Simulation summary

| compound | case | theory | remark | Δ[E$_{vac}$(+P face) − E$_{vac}$(−P face)] on doping [eV] |
|---|---|---|---|---|
| unsupported (001) nanosheet comprising 6 cationic layers of orthorhombic Pca21-HfO$_2$ | polar axis c, 1×2 cell, with 2 × (OH⁻ added on the positive face and H⁺ added on the negative face), doped with 1 La for Hf and 1 F for O per 52 Å² cell, dopants in the outermost cation layer at the polarization's positive face | PBEsol on r2SCAN+rVV10 geometries | not checked against measurements; sensitive to the arrangement of H | 0.04 |